Simulation summary

Task: estimate the r2SCAN result for diffusion of the pair of substitutional Ni and a vacancy on Al sites along the (112)[1-10] symmetric tilt grain boundary in θ-CuAl2 (remark: not checked against measurements; the defect's lowest form includes an antisite, and might come apart).
Answer: defect segregation energy, E_seg, from the CuAl2 bulk to the boundary (negative for attraction) -2.12 eV